Within DFT-r2SCAN, Ga substituting for Co (next to 7 Co, 6 Ge and 1 Ni) in Co5Ni2Ge4 (P3m1) (1 in 15) is found to have a mean density of states in a window of roughly ±0.4 eV centred on E_F of 0.623 states/eV per atom, a near-E_F spin polarization of -36.16 %, a net spin magnetisation per cell of 15.55 μ_B and a max. atomic spin moment m_s of 1.927 μ_B.
Within MS-B86bl, Cr substituting for Fe in Ta4FeCu (P4/mcc) (1 in 4) is found to have a mean density of states in a window of roughly ±0.4 eV centred on E_F of 0.947 states/eV per atom, a near-E_F spin polarization of 4.93 %, a net spin magnetisation per cell of 3.836 μ_B and a max. atomic spin moment m_s of 1.075 μ_B.
Within vdW-DF-cx, RuCo2Al3 (P4/mmm, tetragonal) is found to have a mean density of states in a window of roughly ±0.4 eV centred on E_F of 0.511 states/eV per atom.
Within rVV10, a Co atom occupying a Ta lattice site (Co(Ta)) (site 2 of 2) in 6R-tantalum diselenide (R3m, rhombohedral) (1 out of 8) is found to have a mean density of states in a window of roughly ±0.4 eV centred on E_F of 0.426 states/eV per atom.
Within DFT-PBEsol, PdNiCuIn2 (P3m1, trigonal) is found to have a mean density of states in a window of roughly ±0.4 eV centred on E_F of 0.484 states/eV per atom.
Within HISS, a neutral missing Y atom (v(Y)) (17-fold site) in Y3Zn9Al2 (C2/m, monoclinic) (28-atom simulation cell) is found to have a mean density of states in a window of roughly ±0.4 eV centred on E_F of 0.380 states/eV per atom.
A Mn atom occupying a Mo lattice site (Mn(Mo)) in Ta3Mo2 (I4/mmm, tetragonal) (1 out of 10) was studied in HSE12, where its mean density of states in a window of roughly ±0.4 eV centred on E_F equals 0.669 states/eV per atom.
A Pb atom occupying a W lattice site (Pb(W)) in ε-Fe2N-type ditungsten carbide (1 out of 18) was studied in DFT-r2SCAN, where its mean density of states in a window of roughly ±0.4 eV centred on E_F equals 0.479 states/eV per atom.
A Mo atom occupying a W lattice site (Mo(W)) in V3W (P4/mmm, tetragonal) (1 out of 8) was studied in DFT (LDA), where its mean density of states in a window of roughly ±0.4 eV centred on E_F equals 1.337 states/eV per atom.
Li substituting for Nb in NbO (Pm-3m) (16.7% Li) was studied in MN12-L, where its mean density of states in a window of roughly ±0.4 eV centred on E_F equals 0.381 states/eV per atom.
Within optB88-vdW, CuIrCl6 (C2/m, monoclinic) is found to have a mean density of states in a window of roughly ±0.4 eV centred on E_F of 0.832 states/eV per atom, a near-E_F spin polarization of -6.47 % and a max. atomic spin moment m_s of 0.227 μ_B.
A Si atom occupying a Ge lattice site (Si(Ge)) in Sc4Ge2Sb (I-42d, tetragonal) (1 out of 8) was studied in DFT (LDA), where its mean density of states in a window of roughly ±0.4 eV centred on E_F equals 0.757 states/eV per atom.
Sb substituting for Sn in Ba2Ir2SnSi (P4mm) (1 in 4) was studied in DFT-r2SCAN, where its mean density of states in a window of roughly ±0.4 eV centred on E_F equals 0.559 states/eV per atom.
Li substituting for Ag in Ag4In (I4/m) (25% Li) was studied in DFT-PBEsol, where its mean density of states in a window of roughly ±0.4 eV centred on E_F equals 0.270 states/eV per atom.
Within SG4, a W atom occupying a Ti lattice site (W(Ti)) in TiCuAl6 (P4/mmm, tetragonal) (1 out of 4) is found to have a mean density of states in a window of roughly ±0.4 eV centred on E_F of 0.522 states/eV per atom.
Within GFN1-xTB (tight binding), a P atom occupying a Se lattice site (P(Se)) in 2H-niobium diselenide (P6_3/mmc, hexagonal) (1 out of 16) (remark: doubtful: it relaxed to a cell whose proportions differ from the given one's by over 8%) is found to have a mean density of states in a window of roughly ±0.4 eV centred on E_F of 0.960 states/eV per atom.
Within DFT-r2SCAN, Zr3TaTe8 (R-3m, rhombohedral) is found to have a mean density of states in a window of roughly ±0.4 eV centred on E_F of 0.400 states/eV per atom.
Within r2SCAN+SOC, a Hf atom occupying a Ca lattice site (Hf(Ca)) in Ca2Rh3CuSb4 (C222, orthorhombic) (1 out of 6) is found to have a mean density of states in a window of roughly ±0.4 eV centred on E_F of 0.490 states/eV per atom.
Ge5Si2C9 (Pm, monoclinic) was studied in HSEsol, where its mean density of states in a window of roughly ±0.4 eV centred on E_F equals 0.070 states/eV per atom.
A S atom occupying an O lattice site (S(O)) in Sc3PdO (Cmcm, orthorhombic) (1 out of 6) was studied in HSEsol, where its mean density of states in a window of roughly ±0.4 eV centred on E_F equals 0.583 states/eV per atom.
Within rMS-RPBEl, HfIn2 (P4/mmm, tetragonal) is found to have a mean density of states in a window of roughly ±0.4 eV centred on E_F of 0.686 states/eV per atom.
A N atom occupying a C lattice site (N(C)) in disilicon carbide (Si2C) (I4_1/amd, tetragonal) (1 out of 10) was studied in GFN1-xTB (tight binding), where its mean density of states in a window of roughly ±0.4 eV centred on E_F equals 0.134 states/eV per atom.
A Mn atom occupying a Pt lattice site (Mn(Pt)) (next to 8 Al, 2 Cu and 1 Pt) in Pt2NiCuAl6 (Cm, monoclinic) (1 out of 6) was studied in DFT-r2SCAN, where its mean density of states in a window of roughly ±0.4 eV centred on E_F equals 0.281 states/eV per atom.
Within DFT-PBEsol, HfTiNi2Cu2In2 (P-4m2) is found to have a mean density of states in a window of roughly ±0.4 eV centred on E_F of 0.483 states/eV per atom.
Within rev-vdW-DF2, In2Sb2Ga2Te9 (C2/m, monoclinic) is found to have a mean density of states in a window of roughly ±0.4 eV centred on E_F of 0.335 states/eV per atom.
Within DFT (LDA), TiMnGaC (P-6m2, hexagonal) is found to have a mean density of states in a window of roughly ±0.4 eV centred on E_F of 0.639 states/eV per atom, a near-E_F spin polarization of -9.04 % and a max. atomic spin moment m_s of 1.726 μ_B.
Within DFT-r2SCAN, a neutral missing Pd atom (v(Pd)) in Sc4Pd2NiZn (R-3m, rhombohedral) (32-atom simulation cell) is found to have a mean density of states in a window of roughly ±0.4 eV centred on E_F of 0.688 states/eV per atom.
A neutral missing Te atom (v(Te)) (5-fold site) in Sc4AsTe4 (C2/m, monoclinic) (27-atom simulation cell) was studied in DFT-HSE06, where its mean density of states in a window of roughly ±0.4 eV centred on E_F equals 0.342 states/eV per atom.
Within DFT-r2SCAN, a Sr atom occupying a La lattice site (Sr(La)) in LaPd2Au (Pmma, orthorhombic) (1 out of 8) is found to have a mean density of states in a window of roughly ±0.4 eV centred on E_F of 0.352 states/eV per atom.
Within DFT-r2SCAN, a Mg atom occupying an In lattice site (Mg(In)) in AuCu4In (F-43m, cubic) (1 out of 4) is found to have a mean density of states in a window of roughly ±0.4 eV centred on E_F of 0.325 states/eV per atom.
An Al atom occupying a Ge lattice site (Al(Ge)) in CaLaPd4Ge2 (P-6m2, hexagonal) (1 out of 8) was studied in DFT-r2SCAN, where its mean density of states in a window of roughly ±0.4 eV centred on E_F equals 0.529 states/eV per atom.
A P atom occupying a Si lattice site (P(Si)) (next to 2 Ge and 2 Si) in Sn5Ge3Si4 (Pm, monoclinic) (1 out of 8) was studied in DFT-HSE06, where its mean density of states in a window of roughly ±0.4 eV centred on E_F equals 0.130 states/eV per atom.